Computed values

1. triclinic VMgO3 (space group #2), temperature: 1200: PET-OMat corrected by r2SCAN, by classical dynamics at 300 K linear expansion coefficient α at 300 K from MD with a DFT-corrected force field 3.8 ×10⁻⁶ K⁻¹
2. Ca4P2O (space group I4/mmm): diffusion Monte Carlo on cohesion (with LDA's fixed nodes, against r2SCAN+rVV10) ΔE_coh (DMC − DFT) -0.33 eV atom⁻¹